First-principles data

r2SCAN-D4/SMD//B3LYP-D4 predicts that edge-site Si(OH)-H Si-H oxidation on a ten-atom H-terminated silicon cage (Si(100) cluster model) by H2O2 with HCl, aqueous (3 more explicit waters, c(etchant) = 1 mol/L, etchant preassembled, oxidation in multiple steps) (remark: this method missed its lab check) has a free energy of the pre-reaction complex with respect to the isolated reactants at 25 °C of 18.3 kJ/mol, a relative Gibbs energy of TS1 (Si-O bond forming and H transfer, 25 °C, separated reactants taken as zero) of 48.3 kJ/mol, a ΔG of the first intermediate (adduct) vs. separated reactants at 25 °C of 44.9 kJ/mol, a ΔG of the second intermediate vs. separated reactants (adduct, 25 °C) of 48.4 kJ/mol, a Gibbs energy of the third transition state relative to the separated reactants (H-O forms, Si-H breaks, O-O breaks and 2 H transfers, 25 °C) of 77.5 kJ/mol and a Gibbs free energy of the product complex relative to the separated reactants at 25 °C of -430.4 kJ/mol. HSE06-D3(BJ)//r2SCAN+rVV10 gives the ligand transfer F* + HBr → Br* + HF, which hands Br to a top Hf atom (originally bonded to 5 F and 3 O) on fluorinated (-111) facet of m-HfO2 carrying 18.3 F per square nanometre (1.31 nm² slab cell) (remark: not checked against measurements; a surface atom is also pulled from its site; other bonds change too; the starting site has a lower form; the surface is metastable, as it has a lower form) an energy of the adsorbed products relative to the separated reactants, before desorption of -0.21 eV. PBE0-D3(BJ) on r2SCAN+rVV10 geometries gives the reaction Ge-S + H2 → Ge-H + H-S of one molecule with one Ge-S bond in a-GeS2 (for one 2.25 Å Ge–S bond chosen for its low-energy transition state, attacked Ge coordinated by 4 S, leaving S by 2 Ge, Ge–S–Ge angle 104°) (remark: the same calculation in r2SCAN+rVV10 missed its lab check on reaction energies; a learned potential made the glass; other bonds change too; includes a lasting rearrangement of the glass) an overall reaction energy from the free gas molecule and guest-free glass to the product (negative if downhill) of -0.24 eV. DFT-PBEsol predicts that a free-standing 0.99 nm diameter [110] nanowire of Co (Fm-3m) (18 atoms per repeat, 300 K, current along the wire, by projection on atomic spheres) (remark: a lower magnetic state may have been missed) has a proportion of the total ballistic conductance G_bal on atoms with reduced coordination of 70.0 %. PBEsol on HSE06 geometries gives C on O's site next to F on O's site in monoclinic ZrO2 (P21/c) (charge 0, spin 1/2, on the O site with 4 Zr at a mean 2.21 Å and the O site with 3 Zr at a mean 2.09 Å, about C1 symmetry, nucleus: Zr with 6 O at 2.07 to 2.33 Å and 1 C at 2.20 Å, 2.2 Å from the atom with the most spin) (remark: this charge is never the stable one; the isotropic part is numerically unsure by about 3 MHz; the isotropic part lacks core polarization) an a_iso(⁹¹Zr) of -8.90 MHz. DD-PBE0 on HSE06 geometries predicts that Si on the C site paired with a vanadium substitutional on Si in 4H-CSi (4H polytype, charge -1, spin 1, on the quasi-cubic site of C and the quasi-cubic site of Si, about C3v symmetry, nucleus: Si with 4 C at 1.84 to 1.89 Å, 3.18 Å from the atom with the most spin, mean of 6 alike) has a spin density integrated over the atom's Voronoi cell of 0.007 electrons. r2SCAN+rVV10 gives the reaction O-H* + ZnMe2 → O-ZnMe* + CH4 (first ligand exchange) on hydroxylated α-phase Al2O3(0001) at 15.3 bridging OH per nm² (A_cell = 1.37 nm²) (remark: this method missed its lab check on barriers) an activation energy Ea measured from the adsorbed state of 0.76 eV, a ΔETS (vs. separated reactants) of -0.01 eV, a reverse activation barrier Ea,r with respect to the adsorbed products of 1.57 eV and an effective activation barrier E_eff (maximum height of any state above any preceding state, desorption included) of 0.76 eV. DFT (r2SCAN) predicts that an O atom (bonded to 1 In and 2 Ga; 2.82 Å from the defect) at an O vacancy (charge +2; the missing O was bonded to 1 Ga and 3 Zn; nearest metals Zn at 2.3 Å, Zn at 2.4 Å, Zn at 2.6 Å, Ga at 3.0 Å and Zn at 3.4 Å) in amorphous In-Ga-Zn oxide (In:Ga:Zn = 2:1:3) (remark: such values missed their lab check; a learned potential made the glass) has a nuclear quadrupole coupling constant C_Q of ¹⁷O of 5.11 MHz and a quadrupolar asymmetry parameter ηQ of 0.41. DD-RSH-CAM gives Ca on Zn's site in MgZn7Se8 (F-43m) (an ordered alloy, on the 4b site with 4 Se neighbours at a mean 2.47 Å) (remark: a charge may not be stable) a (2+/0) transition level above the valence band of 0.09 eV and a (2+/0) transition level below the conduction band of 3.11 eV. DFT-PBEsol predicts that H diffusion along the Σ17 (410)[001] symmetric tilt grain boundary in fcc Cu (remark: the same calculation in r2SCAN missed its lab check) has a ΔE for moving the solute from its most stable bulk Cu site to the segregation site (negative = downhill) of -0.26 eV. r2SCAN+rVV10 predicts that a single Pt adatom on Ta(100) (remark: this method missed its lab check on barriers) has a lowest-barrier direction's hop activation energy of 1.455 eV and an exchange diffusion barrier with a surface atom of 2.015 eV. DFT (r2SCAN) gives Cr diffusion via vacancies in B2Zr (P6/mmm) (substitutional on the Zr site, paired with V_Zr) a Bader charge on Cr at the saddle point of 0.85 e, a m_Cr at the TS of 2.45 μ_B, a relaxation volume ΔV_rel at the transition state of -2.7 Å^3, a d_min(Cr-B) at the TS of 2.34 Å and a d_min(Cr-Zr) at the TS of 2.63 Å. PBEsol on HSE06 geometries predicts that the Fe(Ga)-N(i) complex in α-GaN (charge +1, spin 5/2, about C1 symmetry, nucleus: Ga with 4 N at 1.90 to 2.01 Å, 3.47 Å from the atom with the most spin) (remark: a state with opposed spins is lower; not HSE06's ground state) has a ⁶⁹Ga quadrupole coupling constant of 46.5 MHz and a spin density integrated over the atom's Voronoi cell of 0.042 electrons. RPBE//rev-vdW-DF2 gives the reaction HCHO* → HCO* + H* on Rh(111) precovered with 1.9 (MeCp) per nm² (1.57 nm² cell) a barrier height from the adsorbed reactant to the transition state of 0.18 eV and an Ea of the reverse step, with the products adsorbed apart as the reference of 0.53 eV. r2SCAN+rVV10 predicts that platinum atom replacing molybdenum in a free-standing 2H-MoSe2 monolayer (remark: such values missed their lab check) has a (+/0) donor level above the valence band of 0.19 eV. DFT (r2SCAN) predicts that a Ga atom (bonded to 4 O; to 5 O without the defect; 3.29 Å from the defect) at an O vacancy holding one H (charge -1; as H on metal; the missing O was bonded to 2 In and 1 Ga; nearest metals Ga at 1.5 Å, In at 1.8 Å, In at 2.3 Å, Ga at 3.0 Å and Ga at 3.3 Å) in a-In-Ga-O (cation ratio In:Ga = 1:1) (remark: such values missed their lab check; a learned potential made the glass; it may ionize in a larger cell; metals trap two of the electrons, and in HSE06 such forms are almost never as stable as charge +1; the sign means little, as η is near 1) has a ⁷¹Ga NMR quadrupolar coupling parameter C_Q of -17.9 MHz and a quadrupolar asymmetry parameter ηQ of 0.98. LAK on r2SCAN geometries gives an O atom (bonded to 3 In and 1 Zn; to 2 In and 1 Zn without the defect; 3.24 Å from the defect) at an O vacancy (charge +2; the missing O was bonded to 2 In and 2 Zn; nearest metals In at 2.1 Å, In at 2.2 Å, Zn at 2.4 Å, Zn at 2.7 Å and Zn at 3.3 Å) in a-In-Zn-O (cation ratio In:Zn = 1:1) (remark: such values missed their lab check; a learned potential made the glass) a nuclear quadrupole coupling constant C_Q of ¹⁷O of 1.62 MHz. harmonic transition-state theory on optB88-vdW//rev-vdW-DF2 gives the reaction MoH2(EtCp)2* → MoH(EtCp)2* + H* on Mo(110) (remark: the same calculation in rev-vdW-DF2 missed its lab check on barriers; an adsorbate's ring lies on the surface, and has nearly left its metal; it probably has a faster way to split) a log10 of the forward rate constant in s⁻¹ at 200 °C of 12.0, a log10 of the forward rate constant in s⁻¹ at 300 °C of 12.2, a log10 of the forward rate constant in s⁻¹ at 400 °C of 12.4 and a log10 of the reverse rate coefficient in s⁻¹ per surface site at 300 °C, for unit coverages of the reacting species of 10.1. r2SCAN+rVV10 gives a freestanding (111)-oriented Hf0.5Zr0.5O2 thin film 3 cation layers thick, cut from the ferroelectric orthorhombic Pca2_1 phase (spontaneous polarization along c, Hf/Zr/Hf/Zr plane sequence, 4 H2O/45 Å² adsorbed on each face, 1 H⁺/45 Å² shifted from the + face to the − face) (remark: not checked against measurements) a surface stress σs parallel to the 7.14 Å side of the cell (+ tensile, − compressive) of 0.78 N/m. binary-encounter-Bethe (BEB) theory on G0W0 levels//ωB97X-D3(BJ) gives gaseous GaCl (name: gallium monochloride) (remark: this method missed its lab check) a peak value of the total electron ionisation cross-section Q_ion of 6.95 Å². DFT (LDA) predicts that a parallel bilayer of WGe2N4 sliding from AbBcBbA BcCaCcB to AbBcBbA CaAbAaC stacking (stacking sequence read from the bottom up, capital letters denote anions) (remark: not checked against measurements) has a monolayer C11^2D of 489.5 N/m and a monolayer C12^2D of 156.5 N/m. DFT (r2SCAN) predicts that an O atom (bonded to 1 In and 3 Zn; 2.88 Å from the defect) at an O vacancy (charge +2; the missing O was bonded to 4 Zn; nearest metals Zn at 2.0 Å, Zn at 2.1 Å, Zn at 2.3 Å, Zn at 2.5 Å and Zn at 3.5 Å) in a-In-Zn-O (cation ratio In:Zn = 1:2) (remark: not checked against measurements; a learned potential made the glass; includes a lasting rearrangement of the glass; without the cell's charged background, about 0.2 eV higher per unit of positive charge; with the core hole its sign may differ) has an O 1s XPS binding energy shift (initial-state approximation) referenced to the mean of all O sites in the defect-free film of -0.24 eV and an initial-state O 1s core-level binding energy shift relative to the same atom in the defect-free structure of 0.08 eV. r2SCAN+rVV10 with HSE06 band edges predicts that the point defect Ni(i) in ordered Mg0.5Zn0.5Se (P-4m2) (ordered alloy) (remark: a lower state may be missing) has a zero-phonon energy for hole capture at a centre of charge 0 of 1.71 eV, a dFC (hole capture, initial charge state 0) of 0.35 eV, an average phonon energy for hole capture in charge state 0 of 29 meV, a lower bound on the electron–phonon coupling strength (Huang–Rhys S) for hole capture at defect charge 0 of 12.0, a classical NMP hole-capture barrier (initial charge state 0) of 1.32 eV and a spectral width of the emission at T = 300 K (h⁺ capture, initial q = 0) of 0.33 eV. HSE06-D3(BJ)//r2SCAN+rVV10 predicts that the reaction O-Hf(C5H5)(NMe2)2* + N2H4 → O-Hf(C5H5)(NMe2)(NHNH2)* + HNMe2 (co-reactant's ligand exchange; following O-H* + HfCp(NMe2)3 → O-Hf(C5H5)(NMe2)2* + HNMe2; the grafted Hf is bonded to one O of the surface) on OH-terminated α-cristobalite SiO2(101), 4.9 single SiOH/nm² (in-plane supercell area 1.63 nm²) (remark: not checked against measurements) has a ΔE_ads before reaction (negative if bound) of -0.88 eV, a net reaction energy including product desorption, from separated reactants to separated products of -0.45 eV, an E(adsorbed products) − E(separated reactants), before desorption of -0.53 eV and a desorption energy E_des (gaseous product) of 0.09 eV.